DFT results

Sc$_5$SnTe$_5$ (space group C2/m) by DFT-r2SCAN → a 13.12 Å, lattice parameter b 5.883 Å, unit cell dimension c 8.276 Å, mass per unit volume 5.377 g/cm3, mean nearest-neighbour distance 2.909 Å, β (conventional cell) 108.4 °
Zr$_2$Pt$_2$GaAl (space group Amm2) by SOGGA → N(E) within ~0.4 eV of E$_F$ 0.635 states/eV per atom
IrBiO$_4$, (001) film, thickness: approx. 7 Å, indexing: ordered cell, substitution: As for outermost Bi by DFT-PBEsol → E$_{vac}$ − E$_{CBM}$ 5.81 eV
HfV6P4 (space group P-6m2), neutral P vacancy (6-fold site), 33-atom cell by DFT-r2SCAN → N(E) within ~0.4 eV of E$_F$ 0.780 states/eV per atom